Compound  Space group  Case  Functional  Remark  Result
ullmannite-type IrSbSe  P213  Se vacancy  r²SCAN with HSE06 band edges  further charges may be stable  300 K emission peak width (FWHM) for capture of a CBM electron by the +1 charge state 0.24 eV
InBr<sub>3</sub>  #148  magnesium dopant on an indium site  r²SCAN+rVV10 with HSE06 band edges  further charges may be stable  300 K emission peak width (FWHM) for capture of a CBM electron by the 0 charge state 0.61 eV
low-temperature GeS<sub>2</sub>  #43  aluminum dopant on a germanium site, Wyck. 8a, frac. coords. 0 0 0  r²SCAN+rVV10 with HSE06 band edges  -  300 K emission peak width (FWHM) for capture of a CBM electron by the 0 charge state 0.49 eV
AgZn<sub>2</sub>AlS<sub>4</sub>  #121  nitrogen dopant on a sulfur site  r²SCAN with HSE06 band edges  further charges may be stable  300 K emission peak width (FWHM) for capture of a CBM electron by the 0 charge state 0.33 eV
RbYO2  R-3m  Mg on Y's site  r²SCAN with HSE06 band edges  -  300 K emission peak width (FWHM) for capture of a CBM electron by the 0 charge state 0.67 eV
LiScO<sub>2</sub>  #141  zirconium dopant on a scandium site  r²SCAN with HSE06 band edges  further charges may be stable  luminescence band width at room temperature for capture of a hole by the defect with charge 0 0.70 eV
CdGa4As4Se  R3m  Se vacancy  r²SCAN with HSE06 band edges  -  luminescence band width at room temperature for capture of a hole by the defect with charge -1 0.23 eV
Pb<sub>2</sub>ZrTiO<sub>6</sub>  #160  sulfur dopant on an oxygen site, site 9b, x/a = 0.17, y/b = 0.83, z/c = 0.29  r²SCAN with HSE06 band edges  further charges may be stable  300 K emission peak width (FWHM) for capture of a CBM electron by the +4 charge state 0.52 eV
BiZn<sub>2</sub>VO<sub>6</sub>  #2  nitrogen dopant on an oxygen site, 2i position, fractional coordinates 0.44, 0.62, 0.19  r²SCAN with HSE06 band edges  -  300 K emission peak width (FWHM) for capture of a CBM electron by the 0 charge state 0.60 eV
BaZn(CO<sub>3</sub>)F<sub>2</sub>  #176  lithium dopant on a zinc site  r²SCAN with HSE06 band edges  further charges may be stable  300 K emission peak width (FWHM) for capture of a CBM electron by the 0 charge state 0.90 eV
cubic perovskite CsCaF3  Pm-3m  Ba on Cs's site  r²SCAN with HSE06 band edges  further charges may be stable  luminescence band width at room temperature for capture of a hole by the defect with charge 0 0.74 eV
chalcopyrite CdSiAs2  I-42d  Si on As's site  r²SCAN with HSE06 band edges  -  300 K emission peak width (FWHM) for capture of a CBM electron by the 0 charge state 0.20 eV
BaY<sub>2</sub>Si<sub>2</sub>O<sub>7</sub>F<sub>2</sub>  #2  silicon vacancy, 2i position, fractional coordinates 0.27, 0.93, 0.22  r²SCAN with HSE06 band edges  further charges may be stable  luminescence band width at room temperature for capture of a hole by the defect with charge -4 0.61 eV
Y<sub>2</sub>TeSe<sub>2</sub>  #71  yttrium vacancy  r²SCAN+rVV10 with HSE06 band edges  -  300 K emission peak width (FWHM) for capture of a CBM electron by the -2 charge state 0.35 eV
Sr<sub>2</sub>TiO<sub>3</sub>F<sub>2</sub>  #129  fluorine-on-oxygen antisite, Wyckoff position 4f (0.75, 0.25, 0.29)  r²SCAN with HSE06 band edges  further charges may be stable  luminescence band width at room temperature for capture of a hole by the defect with charge 0 0.67 eV
Ba3Te2O9  P63/mmc  interstitial H  r²SCAN with HSE06 band edges  -  luminescence band width at room temperature for capture of a hole by the defect with charge -1 0.63 eV
Ba2SeS  R-3m  Eu on Ba's site  r²SCAN+rVV10 with HSE06 band edges  -  300 K emission peak width (FWHM) for capture of a CBM electron by the +1 charge state 0.35 eV
4H-SiC  #186  beryllium dopant on a carbon site, Wyck. 2a, frac. coords. 0 0 0.19  DD-RSH-CAM  further charges may be stable  luminescence band width at room temperature for capture of a hole by the defect with charge -1 0.45 eV
AsS<sub>2</sub>  #4  chlorine dopant on a sulfur site, Wyck. 2a, frac. coords. 0.32 0.51 0.44  r²SCAN+rVV10 with HSE06 band edges  -  300 K emission peak width (FWHM) for capture of a CBM electron by the 0 charge state 0.42 eV
ZnCN<sub>2</sub>  #122  copper dopant on a zinc site  DD-RSH-CAM  further charges may be stable  luminescence band width at room temperature for capture of a hole by the defect with charge -1 0.72 eV
rutile (TiO<sub>2</sub>)  -  hydrogen dopant on an oxygen site  HSE06  further charges may be stable  luminescence band width at room temperature for capture of a hole by the defect with charge 0 0.70 eV
zircon-type ScVO<sub>4</sub>  #141  interstitial hydrogen atom  r²SCAN with HSE06 band edges  further charges may be stable  luminescence band width at room temperature for capture of a hole by the defect with charge 0 0.69 eV
Ba<sub>3</sub>SnTeS<sub>4</sub>  #63  neodymium dopant on a barium site, crystallographic site 4c, frac. coords. [0, 0.05, 0.25]  r²SCAN+rVV10 with HSE06 band edges  -  luminescence band width at room temperature for capture of a hole by the defect with charge -1 0.47 eV
Ag2CdSnS4  Pc  Sb on Sn's site  r²SCAN+rVV10 with HSE06 band edges  further charges may be stable  luminescence band width at room temperature for capture of a hole by the defect with charge -1 0.38 eV